{"compound": "Bi₂W₃O₁₀(TeO₃)₂", "space_group": "C2/c", "method": "G0W0 with spin-orbit coupling", "calculated E_gap [eV]": 4.39}
{"compound": "AgAuSe", "space_group": "Cmcm", "method": "r²SCANh", "formation energy [eV/atom]": -0.15}
{"compound": "B₃₁AsN₃₂", "space_group": "Imm2", "method": "DD-RSH-CAM with spin-orbit coupling", "calculated E_gap [eV]": 2.11}
{"compound": "LiMgAu", "space_group": "P3m1", "method": "r2SCAN", "volume [Å3/atom]": 16.8}
{"compound": "CuAlOSe", "space_group": "P4/nmm", "system": "neutral missing copper atom, Cu-rich", "method": "r2SCAN", "defect formation enthalpy ΔHf [eV]": -0.92}
{"compound": "HfZr2O", "space_group": "Pnna", "system": "(112) surface", "method": "r²SCAN+rVV10", "γ_surf [J m⁻²]": 2.23}
{"compound": "Cu₂MgSiSe₄", "space_group": "I4̄2m", "system": "(001) face", "method": "r2SCAN", "γ_surf [J m⁻²]": 0.33}
{"compound": "InTi₇O₁₆", "space_group": "Immm", "method": "r²SCANh", "mass per unit volume [g/cc]": 4.58, "ΔE vs. competing phases [meV per atom]": 89}